DFT results

formula & space group & theory & atomic volume [Å^3/atom] \\
\hline
La3IrO7 & Cmcm & r2SCAN & 14 \\
chalcopyrite BeCN2 & - & HSEsol & 6 \\